DFT results

We ran optB88-vdW//rev-vdW-DF2 on the dissociation step *MoO(OH)Br₂ → *MoOBr₂ + *OH on the (111) facet of Mo (remark: this method puts whole depositions too far uphill) and found that its energy of reaction with all species adsorbed separately is -0.33 eV.
We ran RPBE//rev-vdW-DF2 on the reaction MoO(OH)Br2* → MoO2Br2* + H* on Si-terminated hexagonal MoSi2(10-11) (remark: this method puts whole depositions too far uphill) and found that its energy of reaction with all species adsorbed separately is -0.59 eV.
When the elementary step CH₂C(CH)O* + O* → CH₂C(C)O* + OH* on Ru(0001) is calculated with optB88-vdW//rev-vdW-DF2 (remark: not checked against measurements), the energy of reaction with all species adsorbed separately is 0.47 eV.
We ran RPBE//rev-vdW-DF2 on CHCHNH(a) → CHCHN(a) + H(a) on NiAl(110)-Al/Ni (remark: not checked against measurements) and found that its energy of reaction with all species adsorbed separately is 0.45 eV.
We ran RPBE//rev-vdW-DF2 on the splitting of surface-bound CH₃C(O)₂CHC(CH₃)O into surface-bound acac and one O adatom on the (211) face of rhodium (acac: acetylacetonate) (remark: not checked against measurements) and found that its energy of reaction with all species adsorbed separately is -1.57 eV.
When the reaction Mo(NMe2)4 → C8H23MoN4* + H* (by C-H scission; Mo(NMe2)4 = tetrakis(dimethylamido)molybdenum) at a full inhibitor layer of aniline (bound by aniline → C6H6N* + ½ H2; 2.0 per nm²) on bare tungsten(110) (1.48 nm² cell) is calculated with rev-vdW-DF2//r²SCAN+rVV10 (remark: not checked against measurements), the ΔE_rxn (separated reactants → adsorbed products) is -1.02 eV.
We ran rev-vdW-DF2 on r²SCAN+rVV10 geometries on the reaction Si-O + H2O → Si-OH + H-O of one molecule with one Si-O bond in vitreous HfSiO₄ (at one 1.65 Å bond picked for a low transition state, with the attacked Si bonded to 4 O, and the leaving O to 1 Si and 2 Hf at angles of 102° and 127° to the bond) (remark: the same calculation in r2SCAN+rVV10 missed its lab check on reaction energies; a learned potential made the glass; other bonds change too; the search is unsure in glasses with a metal; the attacked bond doesn't fully break) and found that its ΔE_rxn (vs. free molecule + empty glass, negative = favourable) is -0.59 eV.
We ran RPBE//r²SCAN+rVV10 on the etch step (*Si)SiF3 + *Ge-F → *Si + *Ge + SiF4(g) (SiF4 leaving, with a neighbour's F; once the site has reacted with 2 F2; Ge in place of one of the site's Si neighbours) on Si(100)-(2×1):F with one F on each dimer atom (1.18 nm² cell) (remark: not checked against measurements) and found that its ΔE_rxn (to adsorbed products) is -0.96 eV.
We ran rev-vdW-DF2 on C₂H₂* → 2 CH* on Si-terminated CoSi₂(111) (remark: not checked against measurements) and found that its energy of reaction with all species adsorbed separately is 1.77 eV.
We ran r²SCAN+rVV10 on the reaction AlMe3 → AlMe2* + Me* (AlMe3 = trimethylaluminium) at a full inhibitor layer of butanethiol (bound by BuSH → C4H9S* + ½ H2; 6.1 per nm²), less one molecule per cell, on bare Cu(111) (1.48 nm² cell) (remark: not checked against measurements) and found that its ΔE_rxn (separated reactants → adsorbed products) is -0.20 eV.
When the reaction MoOCl3* + H2 → MoHOCl2* + HCl on OH-terminated a-HfO₂ (6.7 groups/nm²) with MoOCl₄ dissociatively chemisorbed as MoOCl₃* + Cl* (1.19 nm² cell) is calculated with r²SCAN+rVV10 (remark: not checked against measurements; one patch of a glass that a learned potential made; other bonds change too; the precursor's own reaction is doubtful; the reference surface relaxed to a lower form), the ΔE_rxn (separated reactants → adsorbed products) is 0.62 eV, the reaction energy between isolated reactants and isolated products is 0.99 eV and the energy required to desorb the gaseous product is 0.37 eV.
We ran r²SCAN+rVV10 on the reaction SiH3Me → SiH2Me* + H* (SiH3Me = methylsilane) on unpassivated, adsorbate-free p(2x2) Si₀.₅Ge₀.₅(100) with buckled surface dimers (1.22 nm² cell) (remark: not checked against measurements; one random arrangement of the alloy) and found that its ΔE_rxn (separated reactants → adsorbed products) is -1.97 eV.
When the reaction Ir(MeCp)(chd)* + O* → Ir(cyclo[CH2CHCHCHCHCH])(MeCp)* + OH* on Ir(211) (chd: 1,3-cyclohexadiene) is calculated with RPBE//rev-vdW-DF2 (remark: this method puts whole depositions too far uphill; a pose with a barely broken bond is lower), the energy of reaction with all species adsorbed separately is -0.97 eV.
When the reaction SiMe(NMe2)3 → SiMe(NMe2)2* + NMe2* (SiMe(NMe2)3 = tris(dimethylamino)(methyl)silane) on bare TiN(100) (1.16 nm² cell) is calculated with RPBE//r²SCAN+rVV10 (remark: not checked against measurements), the ΔE_rxn (separated reactants → adsorbed products) is 1.79 eV.
When the etch step (*O)3Si(OH) + HF(g) + HF(g) → (*O)2SiF(OH) + *OH + HF(g) (HF breaking the Si-O back bond, with a second HF as the proton's relay) on a-SiO₂ slab carrying 1.4 free OH per nm² of surface (at the Si that starts bonded to O at 1.62, O at 1.63, O at 1.65 and O at 1.66 Å, whose 1.66 Å bond breaks, 1.45 nm² cell) is calculated with RPBE//r²SCAN+rVV10 (remark: not checked against measurements; one patch of a glass that a learned potential made; one site of one small amorphous model; the surface is metastable, as it has a lower form), the ΔE_rxn with reactants and products at infinite separation is -1.40 eV, the energy of reaction from infinitely separated reactants to surface-bound products prior to desorption is -1.60 eV and the desorption energy E_des of the volatile product is 0.20 eV.
We ran optB88-vdW//rev-vdW-DF2 on the elementary step Ti(CH₃)Cl₃(ads) + H(ads) → TiCl₃(ads) + CH₄(ads) on C54-TiSi₂(111) with Si termination (remark: this method puts whole depositions too far uphill) and found that its energy of reaction with all species adsorbed separately is -0.50 eV.
When the reaction CH3C(CH2)CH2* → tmm* + H* on Ru/Si-terminated CsCl-type RuSi(110) (tmm: trimethylenemethane) is calculated with RPBE//rev-vdW-DF2 (remark: not checked against measurements), the energy of reaction with all species adsorbed separately is 0.56 eV.
We ran r²SCAN+rVV10//rev-vdW-DF2 on the reaction MoO2(HBr)(NH2)Br* → MoO2(NH2)Br* + HBr* on Mo/N-terminated β-Mo2N(001) (remark: this method puts whole depositions too far uphill) and found that its energy of reaction with all species adsorbed separately is -0.22 eV.
We ran rev-vdW-DF2//r²SCAN+rVV10 on the reaction O-H* + Ru(EtCp)2 → O-Ru(EtCp)* + EtCpH (Ru(EtCp)2 = bis(ethylcyclopentadienyl)ruthenium) at a full inhibitor layer of butanethiol (bound by BuSH + OH* → C4H9S* + H2O; 3.1 per nm²), less one molecule per cell, on amorphous Ta₂O₅ with 4.7 OH per 100 Å² of surface (1.27 nm² cell) (remark: not checked against measurements; one patch of a glass that a learned potential made; the slab has a lower form) and found that its ΔE_rxn (separated reactants → adsorbed products) is -0.05 eV and its reaction energy between isolated reactants and isolated products is 1.09 eV.
We ran rev-vdW-DF2//r²SCAN+rVV10 on the reaction O-H* + Ti(NMe2)4 → O-Ti(NMe2)3* + HNMe2 (first ligand exchange) on amorphous InGaZnO4 with 6.9 OH per nm² (1.16 nm² cell) (remark: not checked against measurements; one patch of a glass that a learned potential made; other bonds change too) and found that its energy of the separated products relative to the separated reactants is -2.01 eV, its E_rxn with the gaseous product still adsorbed, relative to the separated reactants is -2.51 eV and its energy of desorption of the gaseous product is 0.50 eV.
We ran rev-vdW-DF2 on the reaction Cu(P(CH3)3)(Cp)* → Cu(cyclo[CCHCHCHCH])(P(CH3)3)* + H* on Al-terminated θ-CuAl2(001) (remark: this method puts whole depositions too far uphill) and found that its energy of reaction with all species adsorbed separately is -0.17 eV.
When the reaction Rh(acac)* → Rh(CH3C(O)CC(CH3)O)* + H* on Al/Rh-terminated RhAl(110) (acac: acetylacetonate) is calculated with r²SCAN+rVV10//rev-vdW-DF2 (remark: this method puts whole depositions too far uphill), the energy of reaction with all species adsorbed separately is 0.05 eV.
We ran RPBE//rev-vdW-DF2 on the decomposition of adsorbed HfCl₄ to adsorbed HfCl₃ and adsorbed Cl on silicon-terminated HfSi(210) (indexed with b < c < a) (remark: this method puts whole depositions too far uphill) and found that its energy of reaction with all species adsorbed separately is -0.21 eV.
When the reaction N-H* + RuCpEt(CO)2 → N-Ru(C5H5)(CO)2* + C2H6 (RuCpEt(CO)2 = dicarbonyl(cyclopentadienyl)(ethyl)ruthenium) on AlN(0001) with 75% of the surface Al atoms bearing NH₂ and 25% bearing NH₃ (1.00 nm² cell) is calculated with r²SCAN+rVV10 (remark: not checked against measurements; the polar slab has an unscreened field), the ΔE_rxn (separated reactants → adsorbed products) is 0.13 eV, the reaction energy between isolated reactants and isolated products is 0.46 eV and the energy required to desorb the gaseous product is 0.33 eV.
When the reaction H* + H* → H2(g) (recombinative desorption) at neighbouring atoms of two dimers in one row (Si-H and Si-H) on Si₀.₇₅Ge₀.₂₅(001)-(2×1), H-covered (2.41 nm² cell) is calculated with RPBE//r²SCAN+rVV10 (remark: not checked against measurements; one random arrangement of the alloy), the reaction energy with products at infinite separation is 2.10 eV, the reaction energy with products still adsorbed is 2.14 eV and the energy of desorption of the gaseous product is -0.03 eV.
When dissociation of adsorbed SiFI into adsorbed SiI and an adsorbed F atom on Si-terminated PtSi(011) (axes b < a < c) is calculated with optB88-vdW//rev-vdW-DF2 (remark: not checked against measurements), the energy of reaction with all species adsorbed separately is -0.43 eV.